Calculated properties

| Crystal | Symmetry | Case | Method | Remark | Result |
|---|---|---|---|---|---|
| clean hexagonal La₂O₃(0001) | - | ordered monolayer of the carboxylic acid C5H10O2 (R-COOH → RCOO* + H*, R = butyl, H* on a surface anion), packing density 2.99 molecules/nm², 2 per supercell | rev-vdW-DF2 | this kind of calculation missed its lab check; such tilts were far too large; includes a rearrangement of the surface | mean chain tilt from the substrate normal 68.5 ° |
| wurtzite AlN(0001) thin-film capacitor with its top and bottom Pt(111) electrodes shorted together | - | 8 cation planes thick, fcc Pt strained to fit the film, abrupt single-domain model, with 1/3 N removed for each outermost cation at its top interface, at the top electrode | PBEsol on r2SCAN+rVV10 geometries | the same calculation in r2SCAN+rVV10 missed its lab check; an electrode reconstructed; includes any change in the interface's bonding | ferroelectric modulation of the electron barrier height (polarisation away from minus towards the electrode) 1.34 eV |
| wurtzite GaN | P6₃mc | (Sn_{Ga} + In_{Ga}) complex, charge +1, atom: Sn with 4 N at 2.04 to 2.05 Å, part of the defect | r2SCAN | - | net Bader charge on Sn in the ground state 2.00 e |
| alpha-Al₂O₃ | - | vanadium-on-aluminum substitution, net magnetization 2 μB (q = 0), 3 μB (q = -1) | r2SCAN | - | mass-weighted displacement ΔQ between charge states 0 and -1 0.94 amu^½ Å; peak atomic displacement for the 0/-1 charge-state pair 0.08 Å |
| the reaction WO2Cl2(g) + 1/2 CH3CH2OH(g) → W(s) + CO2(g) + 2 HCl(g) + 1/2 H2O(g) | - | - | ωB97M(2) with measured sublimation enthalpies | the same calculation in ωB97M-V missed its lab check | enthalpy change of the reaction at 298 K 1.70 eV |
| an O vacancy near the interface of Al2O3 on Si(001) | - | 2.3 Å into the amorphous Al2O3 from interface 2, the lower (001) face of Si against Al2O3, at a site bonded to 3 Al | r2SCAN | one site in one model; one charge is only metastable; the glass itself may hold the carrier; includes a wider rearrangement of the stack; the same calculation in HSE06 missed its lab check | Fermi energy relative to the Si VBM at which charge states +1 and 0 are equally stable 0.97 eV |
| hydroxylated α-cristobalite SiO₂(101) (single silanols, 4.9 OH/nm²) | - | reaction Si-O-H* + InMe3 → Si-O-InMe2* + CH4 (next cycle's ligand exchange; following O-H* + SiCl4 → O-SiCl3* + HCl and then O-SiCl3* + H2O → O-SiCl2(OH)* + HCl and then O-SiCl2(OH)* + H2O → O-SiCl(OH)2* + HCl and then O-SiCl(OH)2* + H2O → O-Si(OH)3* + HCl; the grafted Si is bonded to one O of the surface), slab area 1.63 nm² per cell | RPBE//r2SCAN+rVV10 | r2SCAN+rVV10 missed its lab check on barriers | transition-state energy above the adsorbed reactants 0.59 eV; barrier height measured from the separated reactants 0.66 eV; ΔE‡_rev (adsorbed products → TS) 1.43 eV; overall activation energy (maximum energy increase from any state to any later state, including desorption) 0.66 eV |
| Ir(111), with a quarter layer of O in fcc hollows (2×2) | - | C atom (in C10H10Co2O4; bonded to O and 2 Co, and to Ir of the surface) of reacted dicobalt hexacarbonyl tert-butylacetylene (split into C10H10Co2O4 (on Ir), CO (on Ir and O) and CO2 (with O from the slab, with no bond to the surface)), coverage 0.98 per nm² | r2SCAN ΔSCF on r2SCAN+rVV10 geometries | not checked against measurements; other products may be lower | core-level C 1s binding-energy shift (relative to C bonded to O and Co in gaseous CCTBA, a mean over 6 such atoms, after adding the adsorbate-free surface's work function) -2.11 eV; initial-state part of the C 1s shift (relative to C bonded to O and Co in gaseous CCTBA, a mean over 6 such atoms, after adding the adsorbate-free surface's work function) 0.71 eV; final-state (screening) part of the C 1s shift (relative to C bonded to O and Co in gaseous CCTBA, a mean over 6 such atoms, after adding the adsorbate-free surface's work function) -2.82 eV |
| gaseous CuI2 | - | name: copper diiodide | G0W0@ωB97X-D3(BJ)//ωB97X-D3(BJ) | not checked against measurements | ionisation energy of occupied level 13, counted from the highest, degenerate levels grouped 12.7 eV; ionisation energy of occupied level 14, counted from the highest, degenerate levels grouped 13.0 eV; ionisation energy of occupied level 15, counted from the highest, degenerate levels grouped 13.2 eV; ionisation energy of occupied level 16, counted from the highest, degenerate levels grouped 21.0 eV; ionisation energy of occupied level 17, counted from the highest, degenerate levels grouped 21.2 eV |
| dissociation of adsorbed Si₂H₆ into adsorbed SiH₃SiH₂ and H on Cl-precovered Ru(0001) (5.9 Cl atoms per nm²) | - | cell cross-section 1.02 nm^2 | RPBE//rev-vdW-DF2 | an adsorbate has partly split | Ea of the reverse step, with the products adsorbed apart as the reference 0.57 eV |
| complex formation in water ([ZnBr(H₂O)₅]⁺ + Br⁻ ⇄ [ZnBr₂(H₂O)₂] + 3 H₂O) | - | - | ωB97M-V/SMD//B3LYP-D4 with 12 explicit outer waters | this method missed its lab check; the method's mean absolute error on like measurements is 2.5 log units; a structure keeps a stray imaginary mode | log K for binding at 25 °C 0.8; standard-state reaction Gibbs free energy (25 °C) -4.5 kJ/mol |
| HI adsorbed on Rh(111) precovered with 3.0 CH2CHCH2 per nm² | - | 1.01 nm² cell | optB88-vdW//rev-vdW-DF2 | the same calculation in rev-vdW-DF2 missed its lab check on clean surfaces; an adsorbed state may be short-lived | adsorption energy, with more negative values meaning stronger binding -0.63 eV; coverage-induced change in adsorption energy from the clean surface (positive if weaker) 0.13 eV |
| NH₂/NH-terminated β-Si₃N₄(0001) with 6.0 NH₂ nm⁻² and 6.0 NH nm⁻² | - | C atom (in a molecule with no bond to the surface; bonded to H, 2 C and Ru; one of 5 alike) of intact adsorbed (2,4-dimethylpentadienyl)(ethylcyclopentadienyl)ruthenium, adsorption density 0.67 nm⁻² | PBEsol ΔSCF on r2SCAN+rVV10 geometries | not checked against measurements | core-level C 1s binding-energy shift (relative to C bonded to H, 2 C and Ru in gaseous Ru(EtCp)(dmpd), a mean over 5 such atoms) -0.60 eV |
| InAlP₂ (P-4m2) doped with tin to 6.8×10²⁰ cm⁻³ (6.25% of the indium sites) | - | ordered-alloy model, periodic arrangement of neutral dopant atoms, cell size and shape as in the undoped r2SCAN bulk | r2SCAN | not checked against measurements | average linear lattice strain if the cell were allowed to relax 0.063 %; c-axis strain εc for an unconstrained cell 0.301 %; lattice strain ε⊥c for an unconstrained cell -0.056 %; doping-induced linear strain coefficient β (ε = βN) 0.93 Å3; calculated band gap change due to dopant-induced lattice strain alone -0.009 eV |
| Mg on Hf's site in a stack of amorphous HfO2 between TiN(001) electrodes | - | 2.4 Å from the electrode's outer plane at interface 1, at a site bonded to 1 N + 5 O, 8.6×10¹³ per cm² | r2SCAN | one site in one model | defect-to-electrode electron transfer (Bader charge analysis) -0.88; closest-neighbor bond length of the Mg atom, to O 1.970 Å; qB(Mg), the net Bader charge 1.76 e |
| gas-phase ion-pair formation e⁻ + GeCl2(NEtMe) → GeCl2⁻ + NEtMe⁺ (rearranged) + e⁻ | - | - | CCSD(T)//ωB97X-D3(BJ) | not checked against measurements | thermodynamic energy threshold E_thr at 0 K 5.07 eV |